Formula, Space group, System, Method, Remark, Result
amorphous indium gallium oxide with an atomic In:Ga ratio of 1:5, -, "O atom (bonded to 3 Ga; 2.62 Å from the defect) at an O vacancy holding one H (charge -1; as H on metal; the missing O was bonded to 1 In and 2 Ga; nearest metals In at 1.8 Å, Ga at 2.0 Å, Ga at 2.2 Å, Ga at 3.3 Å and Ga at 3.5 Å)", r2SCAN meta-GGA, "not checked against measurements; a learned potential made the glass; metals trap two of the electrons, and in HSE06 such forms are almost never as stable as charge +1; without the cell's charged background, about 0.2 eV higher per unit of positive charge; with the core hole its sign may differ", initial-state O 1s core-level binding energy shift relative to the O average in the defect-free film -0.16 eV; initial-state O 1s core-level binding energy shift relative to the same atom in the defect-free structure -0.17 eV
monoclinic Ga2O3, -, "zirconium–lithium defect pair (Zr_{Ga}–Li_{Ga}), charge +1, spin 1, on the Ga site with 4 O at a mean 1.84 Å and the Ga site with 6 O at a mean 2.00 Å, about C1 symmetry, nucleus: O with 3 Ga at 1.86 to 2.00 Å, 4.95 Å from the atom with the most spin", HSE06 hybrid DFT, -, isotropic part of the ¹⁷O hyperfine tensor -14.8 MHz; ¹⁷O anisotropic hfi parameter (A∥ − a)/2 -10.5 MHz; electric quadrupole interaction constant eQV_zz/h of O-17 3.89 MHz; asymmetry parameter η 0.12; integrated spin magnetization in the atom's Voronoi volume 0.117 electrons; atomic s spin population ρs (PAW sphere) 0.004 electrons
WC, P-6m2, "(01-12) surface, WC-type structure, 16.1 Å slab, relaxed in the 1×1 cell, cut between atomic planes 0.41 Å apart, with C outermost on one side and W on the other, on the side cut with C outermost, for the W atom 0.21 Å below the outermost atom", r2SCAN meta-GGA, r2SCAN probably overstates the clean faces' magnetism, atomic displacement along the outward surface normal from the bulk-truncated position -0.07 Å; lateral displacement relative to the bulk-terminated position 1.56 Å; net Bader charge 1.71 e; nearest W–C separation 1.895 Å; magnetic moment on the atom 0.04 Bohr magnetons
"aminated monoclinic HfO2(001), with 3.8 bridging NH2 and 3.8 bridging OH per nm²", -, "N atom (bonded to 2 H and N; accepting an H bond from N, donating an H bond to O) of intact adsorbed N2H4, coverage 0.95 per nm²", r2SCAN ΔSCF on r2SCAN+rVV10 geometries, "not checked against measurements; the surface is metastable, as it has a lower form", N 1s XPS chemical shift referenced to the N atom bonded to N and 2 H in the free N2H4 molecule -0.95 eV; initial-state contribution to the N 1s core-level shift relative to N bonded to 2 H and N in gas-phase N2H4 0.65 eV; ΔBE_final-state(N 1s) vs. N bonded to 2 H and N in N2H4(g) -1.60 eV
SiO2 on 4H-SiC(1-100), -, "interstitial H (charge 0; spin moment 1 μB; 1.8 Å into the amorphous SiO2 from the interface; nearest its centre are H at 0.0 Å, O at 1.0 Å and O at 2.0 Å) in a stack", PBEsol on HSE06 geometries, "atoms' shifts narrowly missed their lab check; one small model of the interface; its carriers may lie in a trap of the stack's own; the H stays a proton, with its electrons on the stack's own atoms", "O 1s ΔBE due to the defect (initial state, single atom, r = 2.8 Å from the defect centre) 0.09 eV; Si 2p ΔBE due to the defect (initial state, single atom, r = 3.1 Å from the defect centre) 0.19 eV; initial-state ΔBE(O 1s) due to the defect (single atom, lower ΔBE of 2 site types 3.2 Å from defect center) -0.06 eV; initial-state ΔBE(O 1s) due to the defect (single atom, higher ΔBE of 2 site types 3.2 Å from defect center) 0.06 eV; initial-state ΔBE(Si 2p) due to the defect (single atom, lower ΔBE of 2 site types 3.2 Å from defect center) -0.04 eV; initial-state ΔBE(Si 2p) due to the defect (single atom, higher ΔBE of 2 site types 3.2 Å from defect center) 0.10 eV"
(110) surface of α-PdCl2, -, "reaction Pd(N2H4)* + 2 Cl* → Pd vacancy + PdCl2(N2H4)(g) at a top Pd atom (originally bonded to 4 Cl), 1.55 nm² surface cell", rev-vdW-DF2//r2SCAN+rVV10, not checked against measurements, desorption energy (E_des) of the etch product 3.39 eV
MgO, Fm-3m, "Hf on Mg's site, net spin 0 μB at charge +2 and 1 μB at charge +1", HSE06 hybrid DFT, such energies were too low in their lab check, vertical photoionization energy for electron emission from charge state +1 2.28 eV; vertical emission energy for radiative hole capture at charge state +1 4.26 eV
"bare, unpassivated (101) surface of the anatase polymorph of TiO2", -, "surface Ti atom (bonded to 5 O, and to O of the adsorbate; 0.7 Å below the adsorbate-free surface's top heavy atom) beside intact adsorbed iPrOH, adsorbed at an areal density of 0.86/nm²", PBEsol ΔSCF on r2SCAN+rVV10 geometries, less sure for a transition metal in a compound, ΔEB(Ti 2p3/2) relative to the substrate line 0.04 eV